Calculated properties

formula; symmetry; method; lowest optical phonon at the zone centre (negative if imaginary) [cm⁻¹]
Al3Ni2Rh; P4/mmm, #123; MACE-MPA-0 (machine-learned potential); 112.8
Cd4HgTe5; I-4m2; MACE-MPA-0 (machine-learned potential); 25.13
Ru3Co2Ni; P3m1; MACE-MPA-0 (machine-learned potential); 77.95
Al3CuNi2; P4/mmm, #123; SevenNet-l3i5 (machine-learned potential); 105.7